Calculated properties

## In2Tl2Al3Sb7 in R3m
r2SCAN results
crystallographic density D$_x$: 5.603 g/cm3
average distance from each atom to its closest neighbor: 2.756 Å
lattice parameter a: 4.542 Å
c-axis lattice parameter: 78.21 Å
average nearest-neighbor distance at the 4-coordinate Tl site: 2.844 Å